Calculated properties

| Formula | System | Method | Remark | Result |
|---|---|---|---|---|
| a-Si3N4 surface at coverages of 4.3 nm⁻² for NH2 and 4.3 nm⁻² for NH | C atom (in a molecule with no bond to the surface; bonded to 3 H and O) of intact adsorbed MeOH, coverage 0.86 per nm² | HSE06 ΔSCF on r²SCAN+rVV10 geometries | not checked against measurements; one small patch, and a learned potential made the glass; the surface is metastable, as it has a lower form | binding-energy shift of the C 1s XPS peak relative to C attached to 3 H and one O in gaseous methyl alcohol -1.88 eV |
| fluorinated monoclinic HfO2(001), with 7.6 bridging F per nm² | C atom (bonded to H, 2 C and Ru; one of 7 alike) of intact adsorbed Ru(EtCp)2, coverage 0.95 per nm² | PBEsol ΔSCF on r²SCAN+rVV10 geometries | not checked against measurements; one of several forms of this termination; the surface is metastable, as it has a lower form | core-level C 1s binding-energy shift (relative to C bonded to H, 2 C and Ru in gaseous Ru(EtCp)2, a mean over 7 such atoms) 0.06 eV |
| OH-terminated amorphous SiO2 (4.1 OH nm⁻²) | C atom (in C5H5Zr; bonded to H, 2 C and Zr; one of 5 alike) of the adsorbed product of the step O-H* + (O)2Zr(C5H5)(NMe2)* → (O)3Zr(C5H5)* + HNMe2 (earlier: ZrCp(NMe2)3 binds at O-H and loses NMe2 as HNMe2, then the grafted group loses NMe2 as HNMe2 to another O-H), coverage 0.69 per nm² | HSE06 ΔSCF on r²SCAN+rVV10 geometries | not checked against measurements; one small patch, and a learned potential made the glass; the surface is metastable, as it has a lower form; the product may have lower forms | core-level C 1s binding-energy shift relative to C bonded to H, 2 C and Zr in gaseous ZrCp(NMe2)3 0.73 eV |
| unpassivated silicon (100) in the p(2×2) tilted-dimer structure | C atom (bonded to 3 H and Si; one of 3 alike) of intact adsorbed SiMe3(OMe), coverage 0.85 per nm² | HSE06 ΔSCF on r²SCAN+rVV10 geometries | not checked against measurements; at best metastable, as a reacted form is lower | ΔEb C 1s relative to C bonded to 3 H and Si in (CH3)3SiOCH3 vapor -0.19 eV |
| unpassivated germanium (100) in the p(2×2) tilted-dimer structure | C atom (bonded to 2 H, O and C; one of 4 alike) of intact adsorbed Si(OEt)4, coverage 0.78 per nm² | PBEsol ΔSCF on r²SCAN+rVV10 geometries | not checked against measurements | shift in C 1s binding energy relative to C bonded to 2 H, O and C in gas-phase Si(OEt)4 (TEOS) -0.32 eV |
| bare Ir(111) | C atom (in C14H17Ru; bonded to H, 2 C and Ru; one of 4 alike) of reacted Ru(EtCp)2 (split into C14H17Ru (on Ir) and H (on Ir)), coverage 0.98 per nm² | RPBE ΔSCF on r²SCAN+rVV10 geometries | not checked against measurements; other products may be lower; a charge-transfer final state, so the main line may lie higher | core-level C 1s binding-energy shift (relative to C bonded to H, 2 C and Ru in gaseous Ru(EtCp)2, a mean over 8 such atoms, after adding the adsorbate-free surface's work function) 0.14 eV |